Simulation summary

## a free-standing (-111) film of 3 cation layers cut from monoclinic (P21/c) ZrO2, with 4 H2O taken up on each face per 44 Å² cell
HSE06 on r²SCAN+rVV10 geometries results
remark: this method missed its lab check; some molecules are loosely bound and turn easily; sensitive to the arrangement of H; the k-mesh can miss a band edge
ionisation potential from the bulk valence band maximum at the higher-vacuum-level face: 7.27 eV
bulk-referenced ionization potential on the side with the lower vacuum level: 6.35 eV

## substrate-free Hf0.5Zr0.5O2 film 6 cation layers thick, cut parallel to the (010) plane of the monoclinic P21/c crystal, alternating Hf and Zr planes, +1.5% biaxial strain, clean surfaces
one-shot HSE06 on r²SCAN+rVV10 orbitals and geometries results
remark: this method missed its lab check; the k-mesh can miss a band edge
ionisation potential from the bulk valence band maximum averaged over the two faces: 8.84 eV

## vacuum-separated HfO2 (001) slab containing 8 cation planes and constructed from the tetragonal structure (space group P42/nmc), indexing cell: 3.6 × 3.6 × 5.2 Å, in-plane lattice: relaxed, reference area: as cut, surfaces: bare
HSE06 on r²SCAN+rVV10 geometries results
remark: not checked against measurements; the film left that phase as it relaxed, and what it became depends on the search; the k-mesh can miss a band edge
ionisation energy (mean of both faces): 9.21 eV
E_vac − E_CBM averaged over both faces: 3.40 eV
computed bandgap energy (counting any surface states): 5.81 eV